Formula; Symmetry; Method; Formation energy [eV/atom]; observed
GdLiCl4; I41/a; r²SCAN; -2.4; -
Sn5As6; P-3m1; r²SCAN; 0.1; -
RbPaF6; Cmme; r2SCAN+rVV10; -3.9; -
strontium tantalum oxynitride; P212121; HSE06+D3; -2.6; -
barium hexagallate; P63mc; HSE06; -2.0; -
Sn3Pt4Tb6; I4/mcm; r²SCAN; -1.1; -
RaHfN2; Pna21; r2SCANh; -1.4; -
TlCo2As2; I4/mmm; PBEsol; -0.2; -
RuCuCa2O6; P21/c; r²SCAN; -1.9; -
Sc3Te4; Cmmm; r2SCAN+rVV10; -1.4; -
RbNd2PTe2; P-3m1; r2SCAN+rVV10; -1.7; -
lead lutetium tantalate; P21/c; r2SCAN+rVV10; -2.7; -
Ru2Ag2O7; Fd-3m; r2SCAN+U; -0.6; -
LiReN2; P63/mmc; r²SCAN; -0.7; -
Li3N; Pm-3m; HSE06; -0.4; Li3N (P6/mmm): formation enthalpy = -39.42 kcal/mol (298.15 K, weighted mean of two determinations, solution calorimetry)
RuTeS; Pbca; r²SCAN; -0.5; -
W3VNi4O16; C2; r²SCAN; -1.9; -
MgSm2SiO6; P21/c; r²SCAN; -3.4; -
InYNHS2; R-3m; HSEsol; -1.1; -
silicon ditelluride; I41/acd; r2SCAN+rVV10; -0.1; -
Ba6MgNi2W3O18; I4/mmm; r²SCAN; -2.8; -
NiCo2Si6; Immm; r²SCAN; -0.4; -
AlTa2B2; Pmmn; r²SCAN; -0.7; -
Al7Pd16Zr6; Fm-3m; LDA; -0.9; -
ordered K0.5Na0.5LaO2; Pmma; r²SCAN; -2.8; -
PbLu2S4; Fd-3m; r2SCAN+rVV10; -1.8; -
NaTlF4; P3; r2SCAN+rVV10; -2.4; -
YNbMoAl4; I-4m2; r²SCAN; -0.5; -
Zn3WO6; R3; r2SCAN+rVV10; -1.9; -
Mo2Ta3Mg2Si2N10; R3m; r²SCAN; -1.1; -
TaAcO4; P2/c; r2SCAN+rVV10; -3.5; -
Ti5PdTe10; Cm; r²SCAN; -0.8; -